First-principles data

With r²SCAN+D3(BJ), we obtain for Ga4TeSe3 [P2/m] a hole eff. mass (directional harmonic avg.) of 0.289 m_e.
Calculations on a (110)-oriented Zn3SO2 surface [Cmc2_1] (film 10.2 angstroms in thickness) with AM05 yield an ionisation energy of 6.3 eV.